Calculated properties

Sc6VTe2 [P-62m] / r²SCAN / C11 115 GPa / C12 49.2 GPa / C13 40.4 GPa / C33 90.7 GPa / C44 53.7 GPa
C4H14N2O6P2Zn2 [P21/c] / r2SCAN+rVV10 / electron effective mass 1.30 m0
RbLiNbBr6 [P-31c] / r2SCAN+rVV10 shifted to the HSE06 gap / long-wavelength refractive index 1.91 / high-frequency dielectric constant 3.66 / real part of the complex refractive index at 589 nm 1.87 / Δn(λ → ∞) 0.022 / birefringence (λ = 589 nm) 0.044 / direct absorption onset at α = 1 μm⁻¹ 1.58 eV
Sc5InAl4 intermetallic [P4/mmm, #123] / r²SCAN / R(450 nm) 54 % / R(550 nm) 59 % / R(633 nm) 61 % / R(650 nm) 61 %
SrCaPdZn intermetallic [R3m, #160] / r2SCAN+rVV10 / shortest Pd–Zn bond length 2.51 Å / shortest Ca–Zn bond length 3.09 Å / shortest Sr–Pd bond length 3.26 Å
radium americium oxide Ra3Am2O7 [I4/mmm, #139] / r²SCAN / ΔH_f -2.95 eV per atom
neptunium selenide NpSe3 [P21/m, #11] / r2SCAN+rVV10 / net spin moment 0.00 μB per atom
calcium cobalt iridium oxide Ca2CoIrO6 [P-1, #2] / r2SCAN+U / electron effective mass 2.20 m0